DFT results

| crystal | symmetry | system | functional | volume [Å^3/atom] |
|---|---|---|---|---|
| Co4GeSi3 | R3, No. 146 | pressure: 5 GPa | GFN1-xTB (tight binding) | 11.3 |
| BaCuGaP2 | I-4m2 | - | PET-OMat-S (machine-learned potential) | 20.8 |